Calculated properties

PtMnO2 [P4/mmm] / GGA-PBE / density of states within about 0.4 eV of the Fermi level: 0.381 states/eV per atom / largest spin moment on one atom: 4.419 μB
zinc-blende gallium antimonide / GGA-PBEsol (remark: doubtful) / density: 5.562 g/cm³; vs observed: density = 5.614 g/cm³ (zincblende)